Pt3In7 (space group Im-3m)
functional: anisotropic Eliashberg theory in r2SCAN
T_c (anisotropic Eliashberg, r2SCAN): 0.0 K

B20 PdGa
functional: anisotropic Eliashberg theory in r2SCAN
T_c (anisotropic Eliashberg, r2SCAN): 0.0 K

ScOsB2 (space group Pnma)
functional: anisotropic Eliashberg theory in r2SCAN
T_c (anisotropic Eliashberg, r2SCAN): 3.2 K
measured: superconducting temperature 1.34 K (B2LuRu type)

Pr3Pt8Ga3 (space group C2/m)
functional: anisotropic Eliashberg theory in r2SCAN
T_c (anisotropic Eliashberg, r2SCAN): 0.0 K

DyAgTl2 (space group I4/mmm)
functional: anisotropic Eliashberg theory in r2SCAN
T_c (anisotropic Eliashberg, r2SCAN): 0.4 K

Hf3Ge2 (space group P4/mbm)
functional: anisotropic Eliashberg theory in r2SCAN
T_c (anisotropic Eliashberg, r2SCAN): 1.0 K

TbNiGa (space group Pnma)
functional: anisotropic Eliashberg theory in r2SCAN
T_c (anisotropic Eliashberg, r2SCAN): 1.4 K

La4P3Br (space group Cmmm)
functional: anisotropic Eliashberg theory in r2SCAN
T_c (anisotropic Eliashberg, r2SCAN): 0.0 K

Sc6Sb5Se (space group C2/m)
functional: anisotropic Eliashberg theory in r2SCAN
T_c (anisotropic Eliashberg, r2SCAN): 0.0 K

La2Pt4Ga3 (space group Cmce)
functional: anisotropic Eliashberg theory in r2SCAN
T_c (anisotropic Eliashberg, r2SCAN): 5.5 K

Sc2SbTe (space group P6_3/mmc)
functional: anisotropic Eliashberg theory in r2SCAN
T_c (anisotropic Eliashberg, r2SCAN): 0.0 K

Cs2Th3Te6 (space group C2/m)
functional: anisotropic Eliashberg theory in r2SCAN
T_c (anisotropic Eliashberg, r2SCAN): 3.1 K